Simulation summary

Crystal  System  Theory  Remark  IR band intensity per simulation cell (sum over both field directions parallel to the surface) [km/mol]
α-cristobalite SiO2(101) surface with 4.9 single silanol groups per nm²  band of the Si-O stretch of O bonded to Ru and Si (one mode per cell) at the reacting site before the step O-Ru(EtCp)* + N2H4 → O-Ru(NHNH2)* + EtCpH (earlier: Ru(EtCp)(dmpd) binds at O-H and loses dmpd as Hdmpd; dmpd = 2,4-dimethylpentadienyl), 1.6 nm² per periodic cell  DFT (PBEsol)  not checked against measurements; another conformer than in r2SCAN+rVV10; rough, from few k-points  73